Simulation summary

Crystal & Space group & Functional & Result \\
\hline
Cl3SnTl & R-3 & r2SCAN+rVV10 & calculated min. direct gap 3.83 eV; bandgap calculated with spin–orbit coupling (SOC) 3.45 eV \\
Cs2Se2TeV & C2/m & HSE06 & calculated min. direct gap 2.02 eV; bandgap calculated with spin–orbit coupling (SOC) 1.98 eV \\
MoOBr3 & P21/c & r2SCAN+U+rVV10 & calculated min. direct gap 1.19 eV \\
Cl6LiNbRb2 & C2/m & r2SCAN+rVV10 & calculated min. direct gap 0.51 eV \\